Calculated properties

Compound, Space group, Theory, Remark, Energy relative to the composition-weighted average of Cu₂ZnSiS₄ and Ag₂ZnSiS₄ in their Pmn21 forms [meV/atom]
CuAgZnSiS4, Pc, DFT-LDA, doubtful: it includes the strain energy of another functional's geometry, 6.682